Task: estimate the PBEsol result for a (110)-oriented surface of Cu5Al4 (No. 139) (16.7 Å thin film).
Answer: surface energy σ 1.5 J/m²

Task: estimate the MS0 result for a neutral Na interstitial in Na2TlAs (P21/m) (32-atom cell, from the pure elements) (remark: doubtful: it includes the strain energy of another functional's geometry).
Answer: defect formation energy 0.4 eV

Task: estimate the PBEsol result for the (010) surface of VGaO3 (Cmcm) (18.1 Å film) (remark: not the ground state).
Answer: vacuum work function 3.3 eV

Q: What does MACE-MPA-0 (machine-learned potential) give for Lu4Te3S2O2 (No. 5)?
A: The average volume per atom is 24 A^3/atom.